We ran GAM on the (010) surface of Pb2Cd2S3Te (Cm) (8.2 Å film) and found that its ionisation energy is 4.9 eV.
We ran sX-LDA on a freestanding sheet of monoclinic SnPtO$_{4}$ (C2/m, monoclinic) (N = 2 layers) and found that its ionisation energy is 9.3 eV.
We ran r2SCAN on the (100) surface plane of orthorhombic CdHg$_{4}$Se$_{3}$Te$_{2}$ (Imm2, orthorhombic) (6.7 Å thick layer) and found that its ionisation energy is 5.3 eV.
We ran HISS+SOC on the (010) surface of Cd4ZnS4Se (Imm2) (8.1 Å film) and found that its ionisation energy is 6.7 eV.
We ran HSEsol on a (10-10) film of CsBr (about 13 Å thick, with Rb for the outermost Cs) and found that its ionisation energy is 5.9 eV.
We ran LDA on the (110) surface plane of orthorhombic KO (Cmce, orthorhombic) (9.6 Å thick layer) and found that its ionisation energy is 2.4 eV.
When the (010) surface of BiNbO4 (C2/c) (11.2 Å film) is calculated with r2SCAN, the ionisation energy is 7.6 eV.
When the (010) surface plane of orthorhombic Ba$_{2}$HfOS$_{3}$ (Immm, orthorhombic) (7.5 Å thick layer) is calculated with PBEsol, the ionisation energy is 3.9 eV.